DFT results

vacancy-compensated Sc-doped Pca2₁ Hf0.5Zr0.5O2, Sc on 6.25% of cation sites and vacancies on 1.56% of O sites, (001) film at 0% biaxial strain, one quasi-random Hf15Zr15Sc2O63 cell, single domain, axis 1 the long one and 3 along the polarization as counted from fluorite by DFT (PBEsol) (remark: not checked against measurements) → piezoelectric charge constant d33,f of a clamped film, perpendicular to the film plane -3.34 pm/V
wurtzite Al0.75Sc0.25N with La on 8.33% of the cation sites, (0001) film at +1% biaxial strain, one quasi-random Al32Sc12La4N48 cell, single domain by DFT (r2SCAN) (remark: the same calculation in r2SCAN+rVV10 missed its lab check) → piezoelectric charge constant d33,f of a clamped film, perpendicular to the film plane 11.09 pm/V
wurtzite Al0.67Sc0.33N with B on 16.7% of the cation sites, (0001) film at +2% biaxial strain, one quasi-random Al24Sc16B8N48 cell, single domain by DFT (r2SCAN) (remark: the same calculation in r2SCAN+rVV10 missed its lab check) → piezoelectric charge constant d33,f of a clamped film, perpendicular to the film plane 16.32 pm/V
polar orthorhombic (Pca21) Hf0.5Zr0.5O2 with Y on 6.25% of the cation sites and compensating vacancies on 1.56% of the O sites, (111) film at -2% biaxial strain, one quasi-random Hf15Zr15Y2O63 cell, single domain, axis 1 the long one and 3 along the polarization as counted from fluorite by DFT (PBEsol) (remark: not checked against measurements) → piezoelectric charge constant d33,f of a clamped film, perpendicular to the film plane -3.28 pm/V
vacancy-compensated Ca-doped Pca2₁ Hf0.5Zr0.5O2, Ca on 6.25% of cation sites and vacancies on 3.12% of O sites, (001) film at +2% biaxial strain, one quasi-random Hf15Zr15Ca2O62 cell, single domain, axis 1 the long one and 3 along the polarization as counted from fluorite by r²SCAN+rVV10 (remark: not checked against measurements) → piezoelectric charge constant d33,f of a clamped film, perpendicular to the film plane -5.13 pm/V
wurtzite AlN with Ca on 33.3% of the cation sites and Ta on 16.7% of the cation sites, stress-free, one quasi-random Al24Ca16Ta8N48 cell, single domain by DFT (r2SCAN) (remark: the same calculation in r2SCAN+rVV10 missed its lab check; functionals disagree widely) → effective piezoelectric coefficient d33,f of a clamped film along c 14.53 pm/V
vacancy-compensated Ga-doped Pca2₁ Hf0.5Zr0.5O2, Ga on 6.25% of cation sites and vacancies on 1.56% of O sites, (001) film at -3% biaxial strain, one quasi-random Hf15Zr15Ga2O63 cell, single domain, axis 1 the long one and 3 along the polarization as counted from fluorite by DFT (r2SCAN) (remark: not checked against measurements; functionals disagree widely) → piezoelectric charge constant d33,f of a clamped film, perpendicular to the film plane 0.26 pm/V
Pca2₁ Hf0.5Zr0.5O2, (011) film at -1% biaxial strain, one quasi-random Hf16Zr16O64 cell, single domain, axis 1 the long one and 3 along the polarization as counted from fluorite by DFT (r2SCAN) (remark: not checked against measurements) → piezoelectric charge constant d33,f of a clamped film, perpendicular to the film plane -1.23 pm/V
vacancy-compensated Ba-doped Pca2₁ ZrO2, Ba on 3.12% of cation sites and vacancies on 1.56% of O sites, (001) film at +2% biaxial strain, one quasi-random Zr31BaO63 cell, single domain, axis 1 the long one and 3 along the polarization as counted from fluorite by DFT-LDA (remark: not checked against measurements) → piezoelectric charge constant d33,f of a clamped film, perpendicular to the film plane -7.07 pm/V
Ca-Ti co-doped wurtzite GaN with 8.33% Ca and 8.33% Ti on the cation sites, (0001) film at +2% biaxial strain, one quasi-random Ga40Ca4Ti4N48 cell, single domain by DFT (PBEsol) (remark: the same calculation in r2SCAN+rVV10 missed its lab check) → piezoelectric charge constant d33,f of a clamped film, perpendicular to the film plane 5.71 pm/V
polar orthorhombic (Pca21) ZrO2, (101) film at +3% biaxial strain, single domain, axis 1 the long one and 3 along the polarization as counted from fluorite by DFT (PBEsol) (remark: not checked against measurements; functionals disagree widely) → piezoelectric charge constant d33,f of a clamped film, perpendicular to the film plane -1.81 pm/V
wurtzite-structure AlN with 8.33% of its cation sites occupied by B, (0001) film at +1% biaxial strain, one quasi-random Al44B4N48 cell, single domain by DFT (r2SCAN) (remark: the same calculation in r2SCAN+rVV10 missed its lab check) → piezoelectric charge constant d33,f of a clamped film, perpendicular to the film plane 4.28 pm/V
polar orthorhombic (Pca21) HfO2 with Sc on 6.25% of the cation sites and compensating vacancies on 1.56% of the O sites, (111) film at -3% biaxial strain, one quasi-random Hf30Sc2O63 cell, single domain, axis 1 the long one and 3 along the polarization as counted from fluorite by DFT (r2SCAN) (remark: not checked against measurements) → piezoelectric charge constant d33,f of a clamped film, perpendicular to the film plane -3.09 pm/V
polar orthorhombic (Pca21) ZrO2 with Ti on 18.8% of the cation sites, stress-free, one quasi-random Zr26Ti6O64 cell, single domain, axis 1 the long one and 3 along the polarization as counted from fluorite by DFT (r2SCAN) (remark: not checked against measurements; functionals disagree widely) → effective piezoelectric coefficient d33,f of a clamped film along c -7.09 pm/V
wurtzite-structure ZnO with 33.3% of its cation sites occupied by Mg, (0001) film at -2% biaxial strain, one quasi-random Zn32Mg16O48 cell, single domain by DFT-LDA (remark: the same calculation in r2SCAN+rVV10 missed its lab check) → piezoelectric charge constant d33,f of a clamped film, perpendicular to the film plane 4.59 pm/V
vacancy-compensated Ca-doped Pca2₁ ZrO2, Ca on 3.12% of cation sites and vacancies on 1.56% of O sites, (001) film at -3% biaxial strain, one quasi-random Zr31CaO63 cell, single domain, axis 1 the long one and 3 along the polarization as counted from fluorite by DFT (PBEsol) (remark: not checked against measurements; functionals disagree widely) → piezoelectric charge constant d33,f of a clamped film, perpendicular to the film plane -1.06 pm/V